Computed values

| crystal | symmetry | theory | magnetization M [μB/atom] |
|---|---|---|---|
| rhombohedral Ag$_{3}$BiSe$_{3}$ | R3c | r²SCAN+rVV10 | 0.0 |
| orthorhombic LiGaF$_{4}$ | C222$_{1}$ | r²SCAN | 0.0 |
| ThRhGe | Pnma | PBEsol | 0.0 |
| cubic LiTaOsSi | F$\bar{4}$3m | PBE | 0.0 |
| Na₂ThF₆ | P-62m, no. 189 | r²SCAN | 0.0 |
| orthorhombic NiO(OH) | Pmn2$_{1}$ | r²SCAN+rVV10 | 0.2 |
| cubic Mn$_{2}$VSn | Fm$\bar{3}$m | PBEsol | 0.2 |
| FeAl(PO4)2 | C2 | r²SCAN+U | 0.0 |